First-principles data

monoclinic HfO2 in P21/c, Pd on Hf's site, charge +1, spin 1/2, about C1 symmetry, nucleus: Hf with 7 O at 2.03 to 2.33 Å, 2.33 Å from the atom with the most spin by HSE06 -> Voronoi spin population of the atom -0.009 electrons, local p-channel spin population (PAW-sphere projection) -0.001 electrons, integrated d spin density inside the atomic PAW sphere -0.008 electrons